DFT results

Crystal	Space group	Case	Method	Remark	Result
Nb3PdS6	R-3, #148	-	HSE12s	-	density of states within about 0.2 eV of the Fermi level 0.619 states/eV per atom
TlCuHfS3	Cmcm	Ta substituting for Hf, 1 in 6	HSE06 hybrid DFT	doubtful: it includes the strain energy of another functional's geometry	substitution energy 2.8 eV
Ti3FeIr2(110)	P4/mmm, #123	8.2 Å slab	DFT (PBEsol)	-	surface energy 2.5 J/m²
NiNbP2(11-20)	P6_3/mmc, #194	8.4 Å slab	r²SCAN+rVV10	-	work function 4.6 eV
Cd4HgO5	C2/m	-	v2-sregTM	-	density of states within about 0.4 eV of the Fermi level 0.338 states/eV per atom
Ru8GeSi7	P4/mmm, #123	neutral Si monovacancy (V_Si) (site 1 of 5), calculated in a cell of 32 atoms	r2SCAN meta-GGA	-	density of states within about 0.4 eV of the Fermi level 0.251 states/eV per atom
Ca2Rh4InGa3	P-4m2, #115	neutral Ga monovacancy (V_Ga) (5-fold site), relative to the pure elements, supercell of 30 atoms	r2SCAN meta-GGA	-	defect formation energy 2.7 eV
CsNbP2O8	C2/m, #12	neutral H interstitial (H_i), calculated in a cell of 36 atoms	DFT (PBEsol)	-	theoretical gap between filled and empty levels 0.000 eV
Hf4GaGeC2	P-6m2, #187	Zr atom occupying a Hf lattice site (Zr_Hf) (site 2 of 2), 1 of 16 replaced	HSE06 hybrid DFT	-	density of states within about 0.4 eV of the Fermi level 0.268 states/eV per atom
Pd3Au8	C2/m, #12	neutral Pd monovacancy (V_Pd) (next to 11 Au and 1 Pd), 33-atom host supercell, Au-rich regime	MACE-MPA-0 (machine-learned potential)	-	defect formation energy 0.5 eV
Nb2Si25C27	I-4m2, #119	middle impurity pair	HSE06 hybrid DFT	doubtful: it includes the strain energy of another functional's geometry	interaction energy of the pair (negative for attraction) -0.253 eV
TlIn4I5	Immm	-	MACE-MPA-0 (machine-learned potential)	without LO-TO splitting	top optical phonon 85 cm⁻¹
B20 NiSi	-	Sn atom occupying a Ni lattice site (Sn_Ni), 1 of 16 replaced	r2SCAN meta-GGA	-	lattice constant a 4.612 Å; mean distance from the doped site to its 7 nearest neighbours 2.727 Å; change in volume per atom 8.076 %
CaRu2As2(100)	I4/mmm, #139	8.3 Å slab	r2SCAN meta-GGA	-	mean distance to the nearest neighbour 2.529 Å; distance between the film's outermost nuclei 6.457 Å; shortest distance between two atoms 2.351 Å
Mg2PdAu8(110)	C2/m, #12	3.9 Å slab	HSE06 hybrid DFT	doubtful: the cells may differ in a second way, such as a distortion that only some of them made, so their differences needn't come from the stated change	density of states within about 0.2 eV of the Fermi level 0.261 states/eV per atom
Pt2B	P6_3/mmc, #194	Ir atom occupying a Pt lattice site (Ir_Pt), 1 of 16 replaced	DFT (PBEsol)	-	substitution energy 0.3 eV
K2Li2SnTe4	-	slab model of the (110) surface, approximately 9 Å thick, indexed in the ordered unit cell, with S on the outermost Te sites	N12-SX	-	theoretical band gap 2.4 eV
CdSnZn2O4	Pm, #6	neutral Zn antisite on the Sn site (Zn_Sn), relative to the pure elements, supercell of 32 atoms	vdW-DF-cx	doubtful: a label or description may not fit the structure that was computed	defect formation energy 0.6 eV
Ba2Mg4SbAsBi2	Cm, #8	-	DFT-LDA	doubtful	mean electron mass 0.07 electron masses
MgSc2Ni(110)	P4/mmm, #123	6.8 Å slab	DFT-LDA	-	work function 3.5 eV
MgY2Ni	P4/mmm, #123	-	DFT (PBEsol)	-	density of states within about 0.4 eV of the Fermi level 0.787 states/eV per atom; shear modulus (Hill average) 26.84 GPa; Young's modulus (Hill average) 69.50 GPa; elastic constant C11 110.1 GPa; elastic constant C12 37.29 GPa; elastic constant C13 44.31 GPa
MnBi2S4	I4_1/amd, #141	Fe atom occupying a Mn lattice site (Fe_Mn), 1 of 4 replaced	HSE06 hybrid DFT	-	theoretical gap between filled and empty levels 1.312 eV; net spin moment of the cell 1 μB; largest spin moment on one atom 4.320 μB
Ni2Cu(001)	C2/c, #15	4.0 Å slab	HSEsol	doubtful: the cells may be in different spin or electronic states, so their differences needn't come from the stated change	density of states within about 0.2 eV of the Fermi level 0.292 states/eV per atom; spin polarisation near the Fermi level -17.37 %; largest spin moment on one atom 0.977 μB
LaAgSb2	P4/nmm, #129	-	DFT (PBEsol)	doubtful	density of states within about 0.4 eV of the Fermi level 0.287 states/eV per atom